Simulation summary

Task: estimate the HSE result for wurtzite-type GaN with lithium substituted on 12.5% and hafnium on 25% of the cation sites (0 GPa, Ga₃₀Hf₁₂Li₆N₄₈ quasirandom supercell, single configuration) (remark: this method missed its lab check).
Answer: theoretical band gap Eg (counting any defect levels) 2.74 eV

Q: What does HSE06 on r²SCAN+rVV10 geometries give for polar orthorhombic (Pca21) Hf0.5Zr0.5O2 ((011) film at +2% biaxial strain, one quasi-random Hf16Zr16O64 cell) (remark: not checked against measurements)?
A: The theoretical band gap Eg is 5.67 eV.

Q: What does GGA-PBEsol give for Y-substituted wurtzite AlN (16.7% cation-site substitution) (0 GPa, Al₄₀Y₈N₄₈ quasirandom supercell, single configuration) (remark: the same calculation in HSE06 missed its lab check)?
A: The theoretical band gap Eg (counting any defect levels) is 3.26 eV.

Q: What does r²SCAN+rVV10 give for the 180° domain wall on (11-20) in wurtzite ZnS (the armchair inversion boundary) (remark: not checked against measurements; small changes of the gap are unreliable)?
A: The theoretical band gap Eg (of a single domain, on the supercell's k-mesh) is 2.78 eV, the theoretical band gap Eg (with the walls, on the supercell's k-mesh) is 2.82 eV, the valence band edge relative to the single-domain value is 0.00 eV and the conduction band offset relative to a single domain is 0.04 eV.

Task: estimate the rev-vdW-DF2 result for a stack of MoS2, WS2 and WS2 (bottom to top) in AbA BcB AbA stacking (atomic planes listed from the bottom, A/B/C for anions, layers strained to share one in-plane unit cell) (remark: not checked against measurements).
Answer: theoretical band gap Eg 1.01 eV

Task: estimate the GGA-PBEsol result for tetragonal (P42/nmc) ZrO2 with Si on 6.25% of the cation sites (clamped to the polar phase's (111) plane at -1% biaxial strain, in its own lowest orientation, one quasi-random Zr30Si2O64 cell) (remark: not checked against measurements).
Answer: theoretical band gap Eg (counting any defect levels) 4.06 eV

Task: estimate the r²SCAN result for t-phase HfO₂ (P42/nmc) with 3.12% Ni (cation-site basis) and 1.56% compensating O vacancies (O-site basis) (0 GPa, Hf₃₁NiO₆₃ quasirandom supercell, single configuration) (remark: not checked against measurements; the tetragonal cell is distorted, and is tetragonal only on average).
Answer: theoretical band gap Eg (counting any defect levels) 3.15 eV

Q: What does HSE give for m-phase ZrO₂ (P21/c) with a germanium content of 25% of all cations (0 GPa, Zr₂₄Ge₈O₆₄ quasirandom supercell, single configuration) (remark: not checked against measurements; the monoclinic phase is strongly distorted)?
A: The theoretical band gap Eg (counting any defect levels) is 5.10 eV.

Task: estimate the HSE06 on r²SCAN+rVV10 geometries result for P42/nmc tetragonal HfO₂:(Al,F), Al on 3.12% of cation sites, F on 1.56% of anion sites (0 GPa, Hf₃₁AlO₆₃F quasirandom supercell, single configuration) (remark: not checked against measurements; the tetragonal cell is distorted, and is tetragonal only on average).
Answer: theoretical band gap Eg (counting any defect levels) 6.23 eV

Task: estimate the HSE06 on r²SCAN+rVV10 geometries result for rock salt Al0.75Sc0.25N with In on 12.5% of the cation sites (stress-free, one quasi-random Al30Sc12In6N48 cell) (remark: this method missed its lab check).
Answer: theoretical band gap Eg (counting any defect levels) 3.04 eV

Q: What does LDA give for m-phase ZrO₂ (P21/c) with a germanium content of 6.25% of all cations (εxx = εyy = -2% referred to the polar phase's (001) plane, this phase's own lowest-energy orientation, one SQS realization, Zr₃₀Ge₂O₆₄) (remark: not checked against measurements)?
A: The theoretical band gap Eg (counting any defect levels) is 3.32 eV.

Q: What does r²SCAN+rVV10 give for the 180° (010) wall between ferroelectric domains of Pca21 orthorhombic ZrO₂ (with the tetragonal pattern kept and the polar layers shifted by half a cell) (remark: not checked against measurements)?
A: The theoretical band gap Eg (of a single domain, on the supercell's k-mesh) is 4.41 eV, the theoretical band gap Eg (with the walls, on the supercell's k-mesh) is 4.38 eV, the valence band edge relative to the single-domain value is 0.04 eV and the conduction band offset relative to a single domain is 0.02 eV.